Ag2O3Pd (space group R32, No. 155), temperature: 900, bands: hse06 | Boltzmann transport at a constant relaxation time (r2SCAN's bands fitted to HSE06's, with spin-orbit coupling) | undoped Seebeck coefficient at 900 K: -358 μV K⁻¹